Ta4N3 (I4/mmm), zinc-on-tantalum substitution, vacancy-ordered rock-salt structure, lowest-energy inequivalent site
functional: DFT-r2SCAN
remark: not checked against measurements; the ideal crystal is unstable in this method
defect formation energy of dissolved Zn, chemical potentials fixed by bulk Zn and bulk Ta: 1.66 eV